Simulation summary

film of NbGa3(112) (I4/mmm) on Bi2O3(010) (P21/c)
functional: r2SCAN+rVV10
minimum interfacial distance: 1.81 Å
dipole potential step across the interface: 0.900 eV

film of CaZnF4(001) (I41/a) on Cu2ZnSnS4(100) (I-4)
functional: r2SCAN+rVV10
minimum interfacial distance: 1.94 Å